CsKAs in R-3m, #166, temperature: 300
functional: Boltzmann equation in r2SCAN
BTE-calculated mean phonon thermal conductivity κ$_{ph}$ at 300 K using the r²SCAN functional: 0.47 W m-1 K-1
lattice thermal conductivity along the least conductive direction at 300 K (BTE, r2SCAN): 0.42 W m-1 K-1
κ$_{L}$ anisotropy (max/min) at 300 K from the r²SCAN phonon BTE: 1.16
average relative linewidth ⟨Γ/ω⟩ at 300 K from the r2SCAN phonon Boltzmann equation: 6.72 %
relative coherence contribution to the lattice thermal conductivity at 300 K (BTE, r2SCAN): 27.14 %

MoRe2B6 in Cmcm
functional: HSE06
calculated electronic band gap: 0.00 eV